Sc₂BaS₄O₁₂ (space group P1̄, No. 2)
functional: HSE06
calculated smallest direct gap: 5.316 eV

ordered Hf₀.₂₅Zr₀.₇₅O₂ (space group P422, No. 89)
functional: HSE06
calculated smallest direct gap: 5.585 eV
median energy of the optical transitions: 10.38 eV

Zn₃Sn₃Se₄Te₂ (space group P3m1, No. 156)
functional: M08-SO
remark: doubtful
calculated smallest direct gap: 2.041 eV

Na2ZnSnCl6 (space group R3), on the lattice of Na2CdSnCl6
functional: DD-r²SCANH
calculated smallest direct gap: 5.134 eV